DFT results

gaseous Pd(PF3), name: (trifluorophosphine)palladium by ωB97M-V//ωB97X-D3(BJ) -> Pd 4d share of the orbital emptied by vertical ionization 64 %, P 3s share of the orbital emptied by vertical ionization 11 %, P 3p share of the orbital emptied by vertical ionization 9 %, Pd 5s share of the orbital emptied by vertical ionization 7 %, F 2p share of the orbital emptied by vertical ionization 4 %, share of the orbital emptied by vertical ionization that lies outside the free atoms' occupied shells 4 %
gaseous PdF2, name: palladium difluoride by ωB97M-V//ωB97X-D3(BJ) (remark: a ground state's spin is unsure) -> Pd 4d share of the orbital emptied by vertical ionization 57 %, F 2p share of the orbital emptied by vertical ionization 42 %, root-mean-square radius of the orbital emptied by vertical ionization 1.4 Å
gaseous Pd(acac), name: (acetylacetonato)palladium by ωB97M-V//ωB97X-D3(BJ) (remark: spin-contaminated) -> Pd 4d share of the orbital emptied by vertical ionization 56 %, O 2p share of the orbital emptied by vertical ionization 34 %, C 2p share of the orbital emptied by vertical ionization 5 %, root-mean-square radius of the orbital emptied by vertical ionization 1.7 Å
gaseous Pd(OAc), name: (acetato)palladium by ωB97M-V//ωB97X-D3(BJ) (remark: spin-contaminated; lacks the spin-orbit correction) -> Pd 4d share of the orbital emptied by vertical ionization 59 %, O 2p share of the orbital emptied by vertical ionization 37 %, root-mean-square radius of the orbital emptied by vertical ionization 1.5 Å